Simulation summary

According to binary-encounter-Bethe (BEB) theory on G0W0 levels//ωB97X-D3(BJ), gaseous Co(SiCl3)(CO) (name: carbonyl(trichlorosilyl)cobalt) (remark: not checked against measurements) has a total electron-impact ionization cross section at the peak of 20.3 Å² and an electron energy at the peak of the ionisation cross section of 74 eV.
At the binary-encounter-Bethe (BEB) theory on Hartree-Fock orbitals with an ωB97M-V threshold level, gaseous SnH2Me (name: dihydrido(methyl)tin) (remark: this method missed its lab check) shows a total electron-impact ionization cross section at the peak of 8.20 Å².
According to binary-encounter-Bethe (BEB) theory on G0W0 levels//ωB97X-D3(BJ), gaseous GaClI2 (name: chlorodiiodogallium) (remark: this method missed its lab check) has a total electron-impact ionization cross section at the peak of 16.6 Å².
At the binary-encounter-Bethe (BEB) theory on Hartree-Fock orbitals with an ωB97M-V threshold level, gaseous PbH3 (name: lead trihydride) (remark: this method missed its lab check; too low, as an outer core shell is left out) shows a total electron-impact ionization cross section at the peak of 5.94 Å².